Sc16Co24NiIr7 (C2/m) | DFT (r2SCAN) | atomic volume 14.3 Å^3/atom